Calculated properties

Within r2SCAN+rVV10, the ligand transfer F* + AlCl3 → Cl* + AlFCl2, which hands Cl to a top Al atom (originally bonded to 5 F) on α-AlF3(01-12) (CN = 5 site) (periodic surface cell, 1.92 nm² in area) is found to have a ΔZPE_ads (before reaction) of 0.06 eV.

Within B3LYP-D4/C-PCM with 12 explicit outer waters, aqueous [HfCl2(H2O)5]²⁺ (pentagonal bipyramidal, singlet) is found to have a ⟨d(Hf–Cl)⟩ of 2.519 Å, an average hafnium–water bond length of 2.196 Å, a number of H-bonds donated to outer-shell waters of 9 and a total number of HBs accepted from the outer solvating waters of 1.

Within r2SCAN, polar orthorhombic HfO2 with Ce substituting for 37.5% of the cations (at zero stress, single quasirandom Hf20Ce12O64 supercell without domain walls, tensor axes: 1 long axis, 3 along P (P = 0 in fluorite)) (remark: not checked against measurements; the polar phase is strongly distorted) is found to have a piezoelectric coefficient d31 of 1.3 pm/V, a piezoelectric coefficient d32 of 0.0 pm/V, a piezoelectric coefficient d15 of -1.5 pm/V and a piezoelectric coefficient d24 of 9.0 pm/V.

Within PBEsol, the band of the umbrella of CH3 bonded to C (one mode per cell) at the reacting site after the step Si-H* + Si(nPr)(OMe)3 → Si-Si(nPr)(OMe)2* + MeOH on H-saturated Si(100)-2×1 (two H per dimer, one on each Si) (computational cell 1.2 nm² in area) (remark: not checked against measurements; the product may have lower forms; rough, from few k-points) is found to have an infrared intensity per cell, sum of the two in-plane polarizations of 4.3 km/mol.

the reaction CHNH* → CNH* + H* on Sc/Si-terminated ScSi(010) (axes c < a < b) was studied in harmonic transition-state theory on RPBE//rev-vdW-DF2, where its 200 °C forward rate constant, log10(k/s⁻¹) equals 4.7, its 300 °C forward rate constant, log10(k/s⁻¹) equals 6.2, its 400 °C forward rate constant, log10(k/s⁻¹) equals 7.2 and its log₁₀(k_−1/s⁻¹), reverse step, per site with θ = 1 for each reacting adsorbate, T = 300 °C equals 5.0.

Within harmonic transition-state theory on r2SCAN+rVV10//rev-vdW-DF2, the reaction Zn(C2H5)* + RuOF4* → Zn(C2H5)F* + RuOF3* on Ru(0001) (remark: the same calculation in rev-vdW-DF2 missed its lab check on barriers) is found to have a log₁₀(k_−1/s⁻¹), reverse step, per site with θ = 1 for each reacting adsorbate, T = 300 °C of 7.6.

Within PBEsol + a Boltzmann-Landauer line model, a polycrystalline fcc Ir interconnect line with no liner (trench twice as deep as wide, 295 K, diffuse walls, grains as long as the conductor is wide) (remark: not checked against measurements; some of the line model's inputs missed their lab checks) is found to have a resistance per length, 8 nm wide trench of 1170 Ω/μm, a resistance per length, 10 nm wide trench of 640 Ω/μm, a resistance per length, 15 nm wide trench of 220 Ω/μm, a resistance per length, 20 nm wide trench of 106 Ω/μm and a resistance per length, 50 nm wide trench of 11.8 Ω/μm.

gaseous SiI2 (name: diiodosilylene) was studied in CCSD(T)//ωB97X-D3(BJ), where its vertical ionisation energy (VIE) equals 8.89 eV and its first adiabatic ionization energy equals 8.68 eV.

Within transition-state theory on PBE0-D3(BJ), the gas-phase reaction VO(NMe2)3 → V(O)H(NMe2)2 + MeN=CH2 (remark: not checked against measurements) is found to have a log10 of the first-order rate coefficient at the high-pressure limit, in s⁻¹, at 200 °C of -10.8, a log10 of the first-order rate coefficient at the high-pressure limit, in s⁻¹, at 300 °C of -6.6 and a log10 of the first-order rate coefficient at the high-pressure limit, in s⁻¹, at 400 °C of -3.6.

An ordered monolayer of the carboxylic acid C5H10O2 (R-COOH → RCOO* + ½ H2, R = butyl) on (111) face of bare gold (Γ = 3.92 molecules nm⁻², 2/cell) was studied in BEEF-vdW on rev-vdW-DF2 geometries (remark: not checked against measurements; without the herringbone reconstruction), where its reaction energy per molecule relative to the uncoated surface and gas-phase molecules (negative = favorable) equals 0.35 eV and its substrate workfunction (WF) before SAM deposition equals 5.39 eV.

Within transition-state theory with Eckart tunneling on PBE0-D3(BJ)//ωB97X-D3(BJ), the insertion channel of the gas-phase SiCl2 + GeCl4 reaction leading to GeCl3SiCl3 (remark: the same calculation in ωB97M-V missed its lab check on rates; may be far slower at low pressure) is found to have a log₁₀ of the rate coefficient in cm³ molecule⁻¹ s⁻¹ at 100 °C in the high-pressure limit of -17.0, a log₁₀ of the rate coefficient in cm³ molecule⁻¹ s⁻¹ at 200 °C in the high-pressure limit of -16.5, a log₁₀ of the rate coefficient in cm³ molecule⁻¹ s⁻¹ at 300 °C in the high-pressure limit of -16.2 and a log₁₀ of the rate coefficient in cm³ molecule⁻¹ s⁻¹ at 400 °C in the high-pressure limit of -15.9.

the gas-phase dissociation Ta(NtBu)(NH2)⁻ → Ta(NtBu) + NH2⁻ was studied in ωB97M-V//ωB97X-D3(BJ) (remark: not checked against measurements), where its ΔE_diss(0 K) equals 4.22 eV.

the Σ89 (994)[1-10] symmetric tilt grain boundary in bcc Mo was studied in r2SCAN + Landauer transport (remark: this method missed its lab check), where its resistance–area product (RA) equals 0.805 fΩ m², its mean probability of electron backscattering at the interface equals 49.0 % and its conductance per area from the Landauer formula equals 0.6085 ×10¹⁵ S/m².

gaseous Ir(SiH3)(CO) (name: carbonyl(silyl)iridium) was studied in binary-encounter-Bethe (BEB) theory on Hartree-Fock orbitals with an ωB97M-V threshold (remark: not checked against measurements; Hartree-Fock's electronic state may differ from DFT's), where its σ_ion (total, electron impact, 10 eV) equals 0.342 Å², its σ_ion (total, electron impact, 12 eV) equals 1.14 Å², its σ_ion (total, electron impact, 15 eV) equals 2.96 Å², its σ_ion (total, electron impact, 20 eV) equals 5.86 Å², its σ_ion (total, electron impact, 30 eV) equals 10.0 Å² and its σ_ion (total, electron impact, 50 eV) equals 13.0 Å².

Within transition-state theory on HSE06-D3(BJ)//r2SCAN+rVV10, dichlorobis(cyclopentadienyl)hafnium adsorbed on OH-covered Cu2O(100) (5.6 bridging OH per nm²), a model for native Cu oxide (in-plane cell area 1.43 nm², pressure of the gas 10 Pa) (remark: not checked against measurements) is found to have a base-10 logarithm of the equilibrium fractional coverage of the intact adsorbate at 250 °C, without reactions of -1.5.

Within PBE0-D3(BJ)//ωB97M-V, the gas-phase reaction AsH2(iPr) → AsH + C3H8 (remark: not checked against measurements; the products need a change of spin) is found to have a single-step enthalpy barrier at 298 K of 195.5 kJ/mol.

Within scalar-relativistic CCSD(T), a neutral Ni atom interacting with a neutral Br atom in vacuum (lowest-energy electronic solution found, vs. two non-interacting atoms) (remark: not checked against measurements) is found to have an interaction energy ΔE_int at 0.4 Å of 2996.8 eV, an interaction energy ΔE_int at 0.45 Å of 2133.8 eV, an interaction energy ΔE_int at 0.5 Å of 1564.0 eV, an interaction energy ΔE_int at 0.6 Å of 867.9 eV, an interaction energy ΔE_int at 0.7 Å of 505.1 eV and an interaction energy ΔE_int at 0.8 Å of 291.1 eV.

Pt substituting for one Si atom at a depth of 1.4 Å in Si-terminated NiSi2(111) was studied in r2SCAN+rVV10 on rescaled rev-vdW-DF2 geometries (remark: the same calculation in rev-vdW-DF2 missed its lab check on pure metals), where its energy to replace one silicon atom with platinum using the elemental solids as reservoirs equals -0.19 eV and its segregation energy relative to the equivalent site 4.6 Å below the surface (negative if this site is favored) equals 0.36 eV.

gaseous IrOF3 (name: trifluorooxoiridium) was studied in B2GP-PLYP-D3(BJ)//ωB97X-D3(BJ) (remark: not checked against measurements), where its first adiabatic ionization energy equals 11.63 eV and its vertical EA equals 3.11 eV.

Within r2SCAN+rVV10//rev-vdW-DF2, RhCl(PF3)(ads) on RhAl(110) with Al/Rh termination (remark: the same calculation in rev-vdW-DF2 missed its lab check; some starts fell apart, so it may be short-lived) is found to have a formation energy (reference states: Rh(s), HCl(g), HF(g), PH3(g), H2(g)) of -4.03 eV.

Within ωB97X-D3(BJ), the insertion channel of the gas-phase SiCl2 + AlCl3 reaction leading to Al(SiCl3)Cl2 is found to have an interatomic distance of the former Al–Cl bond in the product of 3.67 Å, a Mayer's bond order for the ruptured aluminum-chlorine bond in the reaction product of 0.04, a r(Al–Si) for the bond formed in the product of 2.41 Å, a Mayer bond index for the Al-Si bond formed in the product of 0.87, a r(Si–Cl) for the bond formed in the product of 2.04 Å and a Mayer bond index for the Si-Cl bond formed in the product of 1.20.

A C atom (in C2H5; bonded to 3 H and C; one of 2 alike) of reacted AlEt3 (split into C2H5Al (on O) and 2 × C2H5 (on Al)) on clean (0001)-oriented α-Al2O3 surface (surface coverage 0.73 nm⁻²) was studied in HSE06 ΔSCF on r2SCAN+rVV10 geometries (remark: its lab check passed, but had no case like this; other products may be lower), where its C 1s core-electron binding energy (CEBE) from the adsorbate-free substrate's vacuum level on a scale anchored to one measured line equals 288.71 eV.

Within B2GP-PLYP-D3(BJ)//ωB97X-D3(BJ), the gas-phase dissociative electron attachment e⁻ + S(OMe)2 → S(OMe)⁻ + OCH3 (remark: not checked against measurements) is found to have a thermodynamic threshold energy at 0 K of 1.07 eV.

A Zn atom (bonded to 5 O at 1.90 to 2.43 Å) in amorphous InGaZnO4 (defect-free, quenched sample 3) was studied in r2SCAN with semicore states (remark: such values missed their lab check; a learned potential made the glass; the sign means little, as η is near 1), where its ⁶⁷Zn quadrupolar coupling constant C_Q equals 42.6 MHz.

Within HSE06 (partly with r2SCAN force constants) + T-matrix and Boltzmann transport, Al-site Zn in zinc-blende aluminium phosphide (space group No. 216) (net charge -1 per defect, number density 1 x 10^20/cm^3, scattering by free charge carriers excluded) (remark: the same calculation in r2SCAN missed its lab check on dopants that give free carriers; the defect's scattering is probably a little low) is found to have a mean phonon scattering rate at 1 THz due solely to defect-induced IFC changes of 0.0087 ns⁻¹, a mean phonon scattering rate at 1.5 THz due solely to defect-induced IFC changes of 0.046 ns⁻¹, a mean phonon scattering rate at 2 THz due solely to defect-induced IFC changes of 0.17 ns⁻¹, a mean phonon scattering rate at 3 THz due solely to defect-induced IFC changes of 3.0 ns⁻¹, a mean phonon scattering rate at 4 THz due solely to defect-induced IFC changes of 27 ns⁻¹ and a mean phonon scattering rate at 6 THz due solely to defect-induced IFC changes of 31 ns⁻¹.

the dissociative attachment process e + IrCl2(NH2) → Cl + IrCl(NH2)⁻ in the gas phase was studied in PBE0-D3(BJ)//ωB97X-D3(BJ) (remark: not checked against measurements), where its thermodynamic threshold energy at 0 K equals 1.11 eV.

The removal of one surface atom as GeO(g) on O-modified H:Si0.5Ge0.5(100)-(2×1) (3.3 O adsorbed per nm², initially one H per dimer atom) (periodic surface cell, 1.23 nm² in area) was studied in r2SCAN+rVV10 (remark: not checked against measurements; a rebuilt layer, which a real surface needn't reach; an upper bound; one random arrangement of the alloy), where its lowest-energy removal cost among the sites examined, any ligands taken off the surface equals 5.26 eV.

a 4-layer stack of MoSe2 in AbA BcB CbC AcA stacking (sites lettered from the bottom, anions in capitals) was studied in HSE06 on r2SCAN+rVV10 geometries (remark: not checked against measurements), where its mean electrostatic potential at the atomic positions in layer 2 referenced to that in layer 1 (bottom layer counted first) equals -38.3 mV, its mean electrostatic potential at the atomic positions in layer 3 referenced to that in layer 2 (bottom layer counted first) equals 0.0 mV and its mean electrostatic potential at the atomic positions in layer 4 referenced to that in layer 3 (bottom layer counted first) equals 38.3 mV.

gaseous Zr(OtBu)2⁻ (doublet, anion of: bis(tert-butoxo)zirconium) was studied in ωB97X-D3(BJ), where its zero-point energy correction equals 6.814 eV.

The reaction Ga* + HfCl4(g) → [1 Hf in Ga's place, with 1 Cl adsorbed]* + GaCl3(g) at a top Ga atom (originally bonded to 3 O) on bare β-Ga2O3(010) (1.37 nm² cell) was studied in HSE06-D3(BJ)//r2SCAN+rVV10 (remark: not checked against measurements; the surface is metastable, as it has a lower form), where its conversion reaction energy equals -2.39 eV.

Within transition-state theory on r2SCAN+rVV10, the reaction Ru(tmm)(CO)3 → Ru(tmm)(CO)2* + CO (Ru(tmm)(CO)3 = tricarbonyl(trimethylenemethane)ruthenium) at a full inhibitor layer of aniline (bound by aniline + OH* → C6H6N* + H2O; 3.9 per nm²) on amorphous Ta2O5 surface bearing 4.7 OH groups per nm² (in-plane cell area 1.27 nm², pressure of the gas 10 Pa) (remark: not checked against measurements; from a constrained structure, not a true saddle; one patch of a glass that a learned potential made; the slab has a lower form; with estimated vibrations) is found to have a base-10 logarithm of the Arrhenius A factor for reaction from the adsorbed precursor state in s⁻¹ at 250 °C of 12.8 and a log10 k_fwd (k_fwd in s⁻¹, adsorbed reactant) at 250 °C of -26.1.

the gas-phase dissociative ionization e⁻ + IF6 → IF5⁺ + F + 2 e⁻ was studied in ωB97M-V//ωB97X-D3(BJ) (remark: not checked against measurements), where its thermodynamic threshold energy at 0 K equals 13.65 eV.